With DFT-r2SCAN, we obtain for the P42/mnm phase of SnO2 containing 1.1×10²¹ sulfur atoms per cm³ in place of 2.08% of its oxygen atoms (periodic array of neutral dopants, at the undoped r2SCAN lattice, site symmetry m) (remark: not checked against measurements; another form is close in energy, and other methods may prefer it) a lattice strain parallel to c on releasing the cell constraint of 0.344 %, an eigenstrain perpendicular to the c axis of 0.571 %, a relative change in lattice parameter per unit dopant concentration of 4.31 Å3 and a calculated lattice-strain contribution to the doping-induced band gap change of -0.166 eV. With DFT-r2SCAN, we obtain for In-doped 4H-SiC (P6₃mc, 3.0×10²¹ cm⁻³, 6.25% of Si sites substituted) (periodic array of neutral dopants, site beside 4 C (hexagonal), at the undoped r2SCAN lattice, site symmetry 3m) (remark: not checked against measurements; another form is close in energy, and other methods may prefer it) a lattice strain parallel to c on releasing the cell constraint of 1.452 %, an eigenstrain perpendicular to the c axis of 0.873 %, a relative change in lattice parameter per unit dopant concentration of 3.53 Å3 and a calculated lattice-strain contribution to the doping-induced band gap change of -0.027 eV. With DFT-r2SCAN, we obtain for P6_3mc ZnO with a substitutional Ta_Zn concentration of 8.8×10²⁰ cm⁻³ (2.08% of Zn sites) (ordered neutral dopants, r2SCAN lattice parameters of the pristine host, site symmetry 3m) (remark: not checked against measurements) a lattice strain parallel to c on releasing the cell constraint of 1.596 %, an eigenstrain perpendicular to the c axis of -0.087 %, a relative change in lattice parameter per unit dopant concentration of 5.37 Å3 and a calculated lattice-strain contribution to the doping-induced band gap change of -0.042 eV.